| Crystal | Symmetry | System | Method | Remark | net moment change per monovacancy (ΔM_vac) [Bohr magnetons] |
|---|---|---|---|---|---|
| Rb2AgVTe2Se2 | Fdd2 | neutral v_Ag | r²SCAN+rVV10 | - | 0.00 |
| double perovskite Ba2ScTaO6 | Fm-3m | neutral O vacancy | r2SCAN meta-GGA | - | 0.00 |
| Pb3Bi2S6 | R-3m | neutral V_Bi | r²SCAN+rVV10 | - | 1 |
| TiGeBAsO8 | P31 | neutral V_O | HSE06 hybrid DFT | - | 0.00 |
| Ba8Ag2As2Se3S | P-4m2 | neutral V_Ag | r2SCAN meta-GGA | - | 1 |
| Mg9In14GeS32 | R3m | neutral V_In | r2SCAN meta-GGA | - | 0.44 |
| CuIn2VSe4 | C2 | neutral v_Cu | r²SCAN+rVV10 | - | 0.00 |
| alpha-bismuth tetratitanate | - | neutral V_O | r2SCAN meta-GGA | - | 0.00 |
| CuNb3O8 | P21/c | neutral V_O | r2SCAN meta-GGA | - | 0.00 |
| HfPtSn | F-43m | neutral V_Pt | r2SCAN meta-GGA | - | 0.00 |
| Li2Sr4BiAsTe2 | Pmmn | neutral V_Te | r²SCAN+rVV10 | - | 0.00 |
| CaSn2Te3 | P-3m1 | neutral V_Ca | r2SCAN meta-GGA | - | 0.00 |
| Li2SrSiSe4 | I-42m | neutral Se vacancy | r2SCAN meta-GGA | - | 0.00 |
| Ca6RuO8 | Fm-3m | neutral V_O | r2SCAN meta-GGA | - | 0.00 |
| Ag11V12O36 | C2 | neutral O vacancy | r2SCAN meta-GGA | - | 0.75 |
| MgIrSi | Pnma | neutral V_Mg | r2SCAN meta-GGA | - | 0.00 |
| Ca3Al2As2Se2 | R-3m | neutral V_Se | r²SCAN+rVV10 | - | 0.00 |
| WNiPt | P21/m | neutral V_Ni | r2SCAN meta-GGA | - | 0.00 |
| RbBa3Ir6O19 | R3 | neutral V_O | r2SCAN meta-GGA | - | 0.37 |
| CaRh2Si2 | I4/mmm | neutral V_Ca | r2SCAN meta-GGA | - | 0.00 |
| double perovskite Ca2AlNbO6 | - | neutral V_O | r2SCAN meta-GGA | - | 0.00 |
| LiBiTeSe | R3m | neutral V_Bi | r²SCAN+rVV10 | unsure | 0.00 |
| Al2SbAs | R3m | neutral V_Al | r²SCAN+rVV10 | - | 0.00 |
| CsAgHfTe3 | P21/m | neutral Ag vacancy | r²SCAN+rVV10 | - | 0.00 |